We ran DFT (r2SCAN) on the (100) surface of Hf2PdSi2 (space group Immm) (3.8 Å film) and found that its ⟨dNN⟩ is 2.535 Å, its geometric slab thickness excluding atomic radii is 2.189 Å and its shortest interatomic contact is 2.449 Å.
We ran DFT (r2SCAN) on a (10-10) slab of Pd2NiAu (space group R-3m, no. 166) (7.9 Å film) and found that its ⟨dNN⟩ is 2.573 Å, its geometric slab thickness excluding atomic radii is 7.667 Å and its shortest interatomic contact is 2.332 Å.
We ran DFT (r2SCAN) on a (1 0 0) slab of Hf2Zr2CN (space group Cmmm, no. 65) (11.3 Å film) and found that its ⟨dNN⟩ is 2.235 Å, its geometric slab thickness excluding atomic radii is 10.39 Å and its shortest interatomic contact is 2.174 Å.
We ran DFT (r2SCAN) on a (1 0 0) slab of Cu2InFeSe4 (space group I-42m, no. 121) (14.1 Å film) and found that its ⟨dNN⟩ is 2.406 Å, its geometric slab thickness excluding atomic radii is 13.93 Å and its shortest interatomic contact is 2.290 Å.
We ran DFT (r2SCAN) on the (10-10) surface of wurtzite BP (space group P63mc) (11.0 Å film) and found that its ⟨dNN⟩ is 1.914 Å, its geometric slab thickness excluding atomic radii is 9.219 Å and its shortest interatomic contact is 1.823 Å.
We ran DFT (r2SCAN) on a (0 0 1) slab of Hf2Zr2C3 (space group P-1, no. 2) (16.8 Å film) and found that its ⟨dNN⟩ is 2.243 Å, its geometric slab thickness excluding atomic radii is 15.23 Å and its shortest interatomic contact is 2.197 Å.
When a (11-20) slab of YAgAl4Ge2 (space group R-3m, no. 166) (8.4 Å film) is calculated with DFT (r2SCAN), the ⟨dNN⟩ is 2.593 Å, the geometric slab thickness excluding atomic radii is 6.573 Å and the shortest interatomic contact is 2.506 Å.
We ran hybrid DFT (HSE06) on a (0 1 0) slab of KBa2BiO5 (space group Immm, no. 71) (12.9 Å film) and found that its ⟨dNN⟩ is 2.251 Å, its geometric slab thickness excluding atomic radii is 12.01 Å and its shortest interatomic contact is 2.063 Å.
We ran DFT (r2SCAN) on the (10-10) surface of Ti2N (space group P-31m) (11.8 Å film) and found that its ⟨dNN⟩ is 2.020 Å, its geometric slab thickness excluding atomic radii is 10.35 Å and its shortest interatomic contact is 1.899 Å.
When a (10-10) slab of BeZn2STe2 (space group P6_3mc, no. 186) (6.9 Å film) is calculated with hybrid DFT (HSE06), the ⟨dNN⟩ is 2.330 Å, the geometric slab thickness excluding atomic radii is 5.377 Å and the shortest interatomic contact is 1.958 Å.
We ran DFT (r2SCAN) on a (1 0 0) slab of CaAuZn3 (space group I4mm, no. 107) (6.1 Å film) and found that its ⟨dNN⟩ is 2.622 Å, its geometric slab thickness excluding atomic radii is 4.156 Å and its shortest interatomic contact is 2.475 Å.
When a (1 0 0) slab of strontium zinc oxide (space group Pna2_1, no. 33) (9.4 Å film) is calculated with DFT-PBEsol, the ⟨dNN⟩ is 2.006 Å, the geometric slab thickness excluding atomic radii is 8.039 Å and the shortest interatomic contact is 1.861 Å.
When a (1 1 0) slab of iron(II) fluoride (space group C2/m, no. 12) (6.5 Å film) is calculated with DFT-PBEsol (remark: not the ground state), the ⟨dNN⟩ is 1.937 Å, the geometric slab thickness excluding atomic radii is 5.720 Å and the shortest interatomic contact is 1.866 Å.
We ran DFT-PBEsol on the (110) surface of TaRu2Fe (space group Fm-3m) (6.5 Å film) and found that its ⟨dNN⟩ is 2.577 Å, its geometric slab thickness excluding atomic radii is 4.352 Å and its shortest interatomic contact is 2.542 Å.
We ran DFT (r2SCAN) on the (001) surface of CaAs2 (space group Pnma) (15.5 Å film) and found that its ⟨dNN⟩ is 2.678 Å, its geometric slab thickness excluding atomic radii is 13.91 Å and its shortest interatomic contact is 2.474 Å.
We ran hybrid DFT (HSE06) on a (1 0 0) slab of YSc2N3 (space group P2_1/m, no. 11) (5.6 Å film) and found that its ⟨dNN⟩ is 2.068 Å, its geometric slab thickness excluding atomic radii is 4.336 Å and its shortest interatomic contact is 1.998 Å.
When a (0 1 0) slab of LaRu2B2 (space group Fddd, no. 70) (9.1 Å film) is calculated with DFT (r2SCAN), the ⟨dNN⟩ is 2.212 Å, the geometric slab thickness excluding atomic radii is 7.572 Å and the shortest interatomic contact is 2.001 Å.
When a (10-10) slab of Ti2Al (space group P6_3/mmc, no. 194) (7.8 Å film) is calculated with DFT (r2SCAN), the ⟨dNN⟩ is 2.594 Å, the geometric slab thickness excluding atomic radii is 6.681 Å and the shortest interatomic contact is 2.580 Å.
We ran DFT-PBEsol on a (0001) film of Ti6Al2O (about 9 Å thick (on the ordered crystal's own axes), with Sn for the outermost Ti) and found that its ⟨dNN⟩ is 2.414 Å, its separation of the outermost nuclei along the surface normal is 8.780 Å and its nearest-neighbour separation between a substitutional atom and the host film is 2.969 Å.
We ran hybrid DFT (HSE06) on a (1 0 0) slab of RbNa2SbO4 (space group I-42m, no. 121) (5.9 Å film) and found that its ⟨dNN⟩ is 2.072 Å, its geometric slab thickness excluding atomic radii is 4.810 Å and its shortest interatomic contact is 1.857 Å.
We ran DFT (r2SCAN) on a (11-20) slab of CoPtGe4 (space group R-3m, no. 166) (4.1 Å film) and found that its ⟨dNN⟩ is 2.405 Å, its geometric slab thickness excluding atomic radii is 2.185 Å and its shortest interatomic contact is 2.298 Å.
We ran DFT (r2SCAN) on a (0 0 1) slab of ScAu3 (space group Pmmn, no. 59) (14.9 Å film) and found that its ⟨dNN⟩ is 2.849 Å, its geometric slab thickness excluding atomic radii is 13.24 Å and its shortest interatomic contact is 2.797 Å.
When a (110) film of VIr8 (about 11 Å thick ({100} on the underlying cubic axes), with Cu for the outermost Ir) is calculated with DFT-PBEsol, the ⟨dNN⟩ is 2.543 Å, the separation of the outermost nuclei along the surface normal is 9.107 Å and the nearest-neighbour separation between a substitutional atom and the host film is 2.540 Å.
When a (1 0 0) slab of Ag3Br2Cl2 (space group P-1, no. 2) (7.8 Å film) is calculated with DFT (r2SCAN), the ⟨dNN⟩ is 2.554 Å, the geometric slab thickness excluding atomic radii is 6.465 Å and the shortest interatomic contact is 2.473 Å.